Simulation summary

Q: What does DFT (r2SCAN) give for Y5ScAl6 in Immm?
A: The colour CIELAB (L*) is 82, the colour CIELAB (a*) is -1, the colour CIELAB (b*) is 1 and the colour CIELAB (C*) is 1.

Q: What does DFT (r2SCAN) give for orthorhombic Zr-Ag-Al compound ZrAgAl in Cmcm?
A: The colour CIELAB (L*) is 80, the colour CIELAB (a*) is -1, the colour CIELAB (b*) is 1 and the colour CIELAB (C*) is 2.

Q: What does DFT (r2SCAN) give for orthorhombic barium palladium antimonide BaPd<sub>3</sub>Sb in Imma?
A: The colour CIELAB (L*) is 75, the colour CIELAB (a*) is 5, the colour CIELAB (b*) is -2 and the colour CIELAB (C*) is 5.

Q: What does DFT (r2SCAN) give for tetragonal V-Mn-Ni compound V<sub>2</sub>MnNi<sub>9</sub> in P4/mmm?
A: The colour CIELAB (L*) is 86, the colour CIELAB (a*) is 0.00, the colour CIELAB (b*) is 0.00 and the colour CIELAB (C*) is 1.

Q: What does DFT (r2SCAN) give for Ce2YRu2 in C2/c?
A: The colour CIELAB (L*) is 78, the colour CIELAB (a*) is 0.00, the colour CIELAB (b*) is 0.00 and the colour CIELAB (C*) is 0.00.

Task: estimate the DFT (r2SCAN) result for tetragonal Y-Cu-Ga compound YCuGa<sub>6</sub> in P4/mmm.
Answer: colour CIELAB (L*) 83, colour CIELAB (a*) 0.00, colour CIELAB (b*) -2 and colour CIELAB (C*) 2

Task: estimate the DFT (r2SCAN) result for ScIr2Sn2 in Pmmn.
Answer: colour CIELAB (L*) 74, colour CIELAB (a*) 1, colour CIELAB (b*) 3 and colour CIELAB (C*) 3

Task: estimate the DFT (r2SCAN) result for TiNbIrPt in Pmmm.
Answer: colour CIELAB (L*) 81, colour CIELAB (a*) -1, colour CIELAB (b*) 2 and colour CIELAB (C*) 2